Computed values

AgCl6MgRh in P-31c by DFT (r2SCAN) → electrons per atom (filled shells, Ag 4d) 9.9, band centre from the valence band top (filled shells, Ag 4d) -1.88 eV, electrons per atom (filled shells, Rh 4d) 7.6, band centre from the valence band top (filled shells, Rh 4d) -2.16 eV, electrons per atom (filled shells, Cl 3p) 5.5, band centre from the valence band top (filled shells, Cl 3p) -2.93 eV
RaY2Si2O7F2 in P-1 by DFT (r2SCAN) → electrons per atom (filled shells, F 2p) 5.6, band centre from the valence band top (filled shells, F 2p) -3.07 eV
Na2PdIn2O6 in C2/m by DFT (r2SCAN) → electrons per atom (filled shells, Pd 4d) 7.9, band centre from the valence band top (filled shells, Pd 4d) -3.20 eV, electrons per atom (filled shells, In 5s) 0.6, band centre from the valence band top (filled shells, In 5s) -4.37 eV, electrons per atom (filled shells, In 5p) 0.7, band centre from the valence band top (filled shells, In 5p) -3.01 eV
CsGa2P5O16 in Pc by DFT (r2SCAN) → electrons per atom (filled shells, Cs 5p) 6.0, band centre from the valence band top (filled shells, Cs 5p) -5.40 eV, electrons per atom (filled shells, Ga 4s) 0.5, band centre from the valence band top (filled shells, Ga 4s) -7.57 eV, electrons per atom (filled shells, Ga 4p) 0.8, band centre from the valence band top (filled shells, Ga 4p) -5.38 eV
Ba2IrNSe in P4/mmm by r²SCAN+rVV10 → electrons per atom (filled shells, Ba 5p) 6.0, band centre from the Fermi level (filled shells, Ba 5p) -13.30 eV, electrons per atom (filled shells, Ir 5d) 7.7, band centre from the Fermi level (filled shells, Ir 5d) -2.40 eV, electrons per atom (filled shells, N 2p) 4.2, band centre from the Fermi level (filled shells, N 2p) -4.60 eV
Ni4P2V in P42/mnm by DFT (r2SCAN) → electrons per atom (filled shells, V 3d) 3.9, band centre from the Fermi level (filled shells, V 3d) -1.73 eV, electrons per atom (filled shells, Ni 3d) 8.8, band centre from the Fermi level (filled shells, Ni 3d) -2.47 eV, electrons per atom (filled shells, P 3p) 3.8, band centre from the Fermi level (filled shells, P 3p) -5.70 eV
Ga2PdSn in P21/m by DFT (r2SCAN) → electrons per atom (filled shells, Sn 5s) 1.4, band centre from the Fermi level (filled shells, Sn 5s) -6.93 eV, electrons per atom (filled shells, Sn 5p) 2.2, band centre from the Fermi level (filled shells, Sn 5p) -3.75 eV
Cl6InRbZn2 in C2/c by r²SCAN+rVV10 → electrons per atom (filled shells, Rb 4p) 6.0, band centre from the valence band top (filled shells, Rb 4p) -9.57 eV, electrons per atom (filled shells, Zn 3d) 10, band centre from the valence band top (filled shells, Zn 3d) -5.96 eV, electrons per atom (filled shells, In 5s) 1.9, band centre from the valence band top (filled shells, In 5s) -1.77 eV
BiSbTe3 in P2/m by r²SCAN+rVV10 → electrons per atom (filled shells, Te 5s) 1.9, band centre from the valence band top (filled shells, Te 5s) -11.11 eV, electrons per atom (filled shells, Te 5p) 4.3, band centre from the valence band top (filled shells, Te 5p) -2.60 eV
Ti3Zn2In2 in Cmmm by DFT (r2SCAN) → electrons per atom (filled shells, In 5p) 2.7, band centre from the Fermi level (filled shells, In 5p) -3.18 eV
CdCl2-type Cl2Mn by r²SCAN+U+rVV10 → electrons per atom (filled shells, Mn 3d) 5.2, band centre from the valence band top (filled shells, Mn 3d) -2.81 eV, electrons per atom (filled shells, Cl 3p) 5.6, band centre from the valence band top (filled shells, Cl 3p) -2.61 eV
Ba6Ge2O in P21/c by DFT (r2SCAN) → electrons per atom (filled shells, Ba 5p) 5.9, band centre from the valence band top (filled shells, Ba 5p) -14.40 eV, electrons per atom (filled shells, Ge 4s) 1.8, band centre from the valence band top (filled shells, Ge 4s) -7.49 eV, electrons per atom (filled shells, Ge 4p) 4.2, band centre from the valence band top (filled shells, Ge 4p) -1.29 eV
BiPdSe in P213 by DFT (r2SCAN) → electrons per atom (filled shells, Bi 6s) 1.8, band centre from the Fermi level (filled shells, Bi 6s) -10.97 eV, electrons per atom (filled shells, Bi 6p) 2.8, band centre from the Fermi level (filled shells, Bi 6p) -3.36 eV, electrons per atom (filled shells, Pd 4d) 9.2, band centre from the Fermi level (filled shells, Pd 4d) -3.24 eV
C3In3Mo4Sc2 in C2/c by DFT (r2SCAN) → electrons per atom (filled shells, Sc 3d) 1.9, band centre from the Fermi level (filled shells, Sc 3d) -2.53 eV, electrons per atom (filled shells, Mo 4d) 5.1, band centre from the Fermi level (filled shells, Mo 4d) -3.12 eV, electrons per atom (filled shells, In 5s) 1.1, band centre from the Fermi level (filled shells, In 5s) -5.96 eV
Ba2Pd5Sb in I4mm by DFT (r2SCAN) → electrons per atom (filled shells, Ba 5p) 6.0, band centre from the Fermi level (filled shells, Ba 5p) -13.28 eV, electrons per atom (filled shells, Pd 4d) 9.5, band centre from the Fermi level (filled shells, Pd 4d) -2.38 eV, electrons per atom (filled shells, Sb 5s) 1.6, band centre from the Fermi level (filled shells, Sb 5s) -9.79 eV
Mn2S4Y in P-1 by DFT (r2SCAN) → electrons per atom (filled shells, Y 4d) 1.8, electrons per atom (filled shells, Mn 3d) 5.3, band centre from the valence band top (filled shells, Mn 3d) -2.76 eV, electrons per atom (filled shells, S 3p) 4.9, band centre from the valence band top (filled shells, S 3p) -2.44 eV
Nb4Ir5Ga in Pmmm by DFT (r2SCAN) → electrons per atom (filled shells, Nb 4d) 4.2, band centre from the Fermi level (filled shells, Nb 4d) -2.87 eV, electrons per atom (filled shells, Ir 5d) 7.9, band centre from the Fermi level (filled shells, Ir 5d) -3.25 eV, electrons per atom (filled shells, Ga 4s) 1.1, band centre from the Fermi level (filled shells, Ga 4s) -7.65 eV
Ga2Th3 in P4/mbm by DFT (r2SCAN) → electrons per atom (filled shells, Th 6d) 2.9, band centre from the Fermi level (filled shells, Th 6d) -1.45 eV, electrons per atom (filled shells, Th 5f) 0.4, band centre from the Fermi level (filled shells, Th 5f) -0.94 eV, electrons per atom (filled shells, Ga 4s) 1.1, band centre from the Fermi level (filled shells, Ga 4s) -6.07 eV
As2Ba3Pd2 in Immm by r²SCAN+rVV10 → electrons per atom (filled shells, Ba 5p) 6.0, band centre from the Fermi level (filled shells, Ba 5p) -13.88 eV, electrons per atom (filled shells, Pd 4d) 9.5, band centre from the Fermi level (filled shells, Pd 4d) -2.87 eV, electrons per atom (filled shells, As 4s) 1.8, band centre from the Fermi level (filled shells, As 4s) -10.41 eV
Au2CLa8Ru in P-1 by DFT (r2SCAN) → electrons per atom (filled shells, Au 5d) 9.6, band centre from the Fermi level (filled shells, Au 5d) -4.75 eV, electrons per atom (filled shells, C 2p) 3.1, band centre from the Fermi level (filled shells, C 2p) -1.79 eV
Cl2CsIMn in R-3m by r²SCAN+U+rVV10 → electrons per atom (filled shells, Cs 5p) 6.0, band centre from the valence band top (filled shells, Cs 5p) -7.68 eV, electrons per atom (filled shells, Mn 3d) 5.2, band centre from the valence band top (filled shells, Mn 3d) -3.61 eV, electrons per atom (filled shells, I 5p) 5.6, band centre from the valence band top (filled shells, I 5p) -1.60 eV
Co2Pt3Rh4 in C2/m by DFT (r2SCAN) → electrons per atom (filled shells, Co 3d) 7.6, band centre from the Fermi level (filled shells, Co 3d) -2.91 eV, electrons per atom (filled shells, Rh 4d) 8.2, band centre from the Fermi level (filled shells, Rh 4d) -2.81 eV, electrons per atom (filled shells, Pt 5d) 8.9, band centre from the Fermi level (filled shells, Pt 5d) -3.84 eV
Fe2GaO4 in C2/c by r²SCAN+U → electrons per atom (filled shells, Fe 3d) 5.9, band centre from the valence band top (filled shells, Fe 3d) -5.44 eV, electrons per atom (filled shells, Ga 4s) 0.5, band centre from the valence band top (filled shells, Ga 4s) -7.67 eV, electrons per atom (filled shells, Ga 4p) 0.7, band centre from the valence band top (filled shells, Ga 4p) -5.64 eV
C2H10ClN2O2P in P21 by r²SCAN+rVV10 → electrons per atom (filled shells, O 2p) 5.0, band centre from the valence band top (filled shells, O 2p) -2.09 eV, electrons per atom (filled shells, N 2p) 3.9, band centre from the valence band top (filled shells, N 2p) -7.00 eV, electrons per atom (filled shells, Cl 3p) 5.7, band centre from the valence band top (filled shells, Cl 3p) -0.50 eV
BaO11Ta4 in R32 by DFT (r2SCAN) → electrons per atom (filled shells, Ba 5p) 5.9, band centre from the valence band top (filled shells, Ba 5p) -9.89 eV, electrons per atom (filled shells, Ta 5d) 2.3, band centre from the valence band top (filled shells, Ta 5d) -3.65 eV, electrons per atom (filled shells, O 2p) 4.9, band centre from the valence band top (filled shells, O 2p) -2.28 eV
Co8GeMn4Si3 in R-3m by DFT (r2SCAN) → electrons per atom (filled shells, Mn 3d) 5.8, band centre from the Fermi level (filled shells, Mn 3d) -2.47 eV, electrons per atom (filled shells, Co 3d) 8.0, band centre from the Fermi level (filled shells, Co 3d) -2.15 eV, electrons per atom (filled shells, Ge 4s) 1.4, band centre from the Fermi level (filled shells, Ge 4s) -10.19 eV
MnPt8Zn2 in C2/m by DFT (r2SCAN) → electrons per atom (filled shells, Mn 3d) 5.5, band centre from the Fermi level (filled shells, Mn 3d) -3.01 eV, electrons per atom (filled shells, Pt 5d) 9.1, band centre from the Fermi level (filled shells, Pt 5d) -3.36 eV, electrons per atom (filled shells, Zn 3d) 10, band centre from the Fermi level (filled shells, Zn 3d) -7.33 eV
NbMnIrGa in F-43m by DFT (r2SCAN) → electrons per atom (filled shells, Nb 4d) 4.3, band centre from the Fermi level (filled shells, Nb 4d) -3.32 eV, electrons per atom (filled shells, Mn 3d) 5.7, band centre from the Fermi level (filled shells, Mn 3d) -2.72 eV, electrons per atom (filled shells, Ir 5d) 7.9, band centre from the Fermi level (filled shells, Ir 5d) -3.90 eV
AgCa2Ge in Fm-3m by DFT (r2SCAN) → electrons per atom (filled shells, Ag 4d) 9.9, band centre from the Fermi level (filled shells, Ag 4d) -4.88 eV, electrons per atom (filled shells, Ge 4s) 1.7, band centre from the Fermi level (filled shells, Ge 4s) -7.92 eV, electrons per atom (filled shells, Ge 4p) 4.1, band centre from the Fermi level (filled shells, Ge 4p) -1.49 eV
Cu2Si3Zr2 in Cmcm by DFT (r2SCAN) → electrons per atom (filled shells, Zr 4d) 3.3, band centre from the Fermi level (filled shells, Zr 4d) -2.86 eV, electrons per atom (filled shells, Cu 3d) 9.7, band centre from the Fermi level (filled shells, Cu 3d) -4.32 eV, electrons per atom (filled shells, Si 3p) 3.1, band centre from the Fermi level (filled shells, Si 3p) -4.37 eV
In3IrLa3Sn2 in P-62m by DFT (r2SCAN) → electrons per atom (filled shells, In 5s) 1.1, band centre from the Fermi level (filled shells, In 5s) -6.05 eV, electrons per atom (filled shells, In 5p) 2.0, band centre from the Fermi level (filled shells, In 5p) -3.10 eV, electrons per atom (filled shells, Sn 5s) 1.3, band centre from the Fermi level (filled shells, Sn 5s) -7.62 eV
Ir4MgSc5 in P4/mmm by DFT (r2SCAN) → electrons per atom (filled shells, Sc 3d) 1.9, band centre from the Fermi level (filled shells, Sc 3d) -2.86 eV, electrons per atom (filled shells, Ir 5d) 8.1, band centre from the Fermi level (filled shells, Ir 5d) -3.30 eV